When C substituting for Si at the coincidence interface of C54 TiSi2(001) with Ru(0001) (one solute atom per 0.79 nm², matched at 1:3 surface cells, rotated by 29.9°, Ru strained by 2% and 1.4%, with a the shortest axis and c the longest) is calculated with r²SCAN (remark: not checked against measurements; an idealized interface, with no sites tried inside the Ru; the solute relaxes over 1 Å off that site), the segregation energy from its most stable form, off the lattice sites beside an empty Si site, in bulk TiSi2 (negative if bound) (most stable site) is -0.54 eV.